Calculated properties

Calculations on a neutral He atom interacting with a neutral As atom in vacuum (lowest electronic state found, the interaction energy over the bare nuclei's repulsion) with scalar-relativistic r2SCAN (remark: not checked against measurements) yield an interatomic screening function at 1.3 Å separation of 0.00609, an interatomic screening function at 1.4 Å separation of 0.00509, an interatomic screening function at 1.5 Å separation of 0.00449, an interatomic screening function at 1.6 Å separation of 0.00415, an interatomic screening function at 1.8 Å separation of 0.00333 and an interatomic screening function at 2 Å separation of 0.00209.
With B3LYP-D4/C-PCM, we obtain for the first intermediate in the aqueous cleavage of the Si-N bond of Si(CH3)2(NH2)-NHSiH3 (a cluster model of SiCN) by HF2⁻ (3 further explicit waters, etchant at 1 mol/L, associative path; at this point: adduct) a Si–N_LG distance (LG: leaving group) of 1.759 Å, a d(Si–F) of the new bond of 1.763 Å and an angle between the newly formed bond and the leaving-group bond of 89 deg.
With r2SCAN+rVV10, we obtain for atomic H adsorbed on GaN(0001), with three F for every four top Ga atoms (coverage 0.95 per nm²) (remark: distant slab atoms move, so it may depend on the cell's size; the slab has an unscreened polarization field; a bond of the surface opens) a Q_Bader(adsorbate), net of 0.40 e, a vacuum-level change caused by the adsorbate of -0.78 eV and an absolute net spin population of the adsorbate from Hirshfeld analysis of 0.02 Bohr magnetons.
Calculations on an intermediate of the gas-phase ligand exchange TiBr4 + Al(N(CH3)2)3 → Ti(N(CH3)2)Br3 + Al(N(CH3)2)2Br (singlet, with both the old and the new bonds) with r2SCAN-D4//ωB97X-D3(BJ) (remark: not checked against measurements) yield a H(298 K) − ΣH(free reactants, 298 K) of -104.3 kJ/mol.